A Cl atom (bonded to Sn of the surface) of the adsorbed product of the step MoO2Cl2 → MoO2Cl* + Cl* on pristine rutile SnO<sub>2</sub>(110) (surface concentration Γ = 0.78 nm⁻²) was studied in r2SCAN on r2SCAN+rVV10 geometries (remark: the product may have lower forms), where its ground-state q<sub>Bader</sub>(Cl) equals -0.57 e, its final-state Bader charge of Cl, including the core-hole charge equals 0.11 e and its Bader electrons gained by the adsorbate upon core-hole creation (overestimates the charge transfer) equals 0.26.